r2SCAN predicts that cubic MnFe$_2$Si [Fm$\bar{3}$m] (remark: the crystal is unstable) has a negative of the reaction energy for F$_2$ uptake of 9.90 eV per molecule.
r2SCAN predicts that C15 ZrMo2 [Fd-3m] has a negative of the reaction energy for F$_2$ uptake of 9.92 eV per molecule and a relative mass taken up as F$_2$ in the first step of 26.8 %.
r2SCAN predicts that orthorhombic MoZrSb [Pnma] has a negative of the reaction energy for F$_2$ uptake of 9.44 eV per molecule and a relative mass taken up as F$_2$ in the first step of 10.9 %.